Simulation summary

Within r2SCAN, Cl diffusion along the coincidence interface of Cu(111) with C-terminated 3C-SiC(-1-1-1) (13:9 supercell match, relative rotation 13.9°, with the strain (-1.4% and -1.4%) applied to SiC) (remark: this method missed its lab check; an idealized interface) is found to have a ΔE_seg (reference: most stable solute site in bulk Cu, negative = segregation favored) of -0.97 eV.

C solute at the Σ19(331)[1-10] STGB in fcc Cu (0.9 solute atoms/nm²) was studied in r2SCAN (remark: this method missed its lab check), where its minimum segregation energy over all sites, relative to the most stable bulk Cu site (negative if bound) equals -0.95 eV.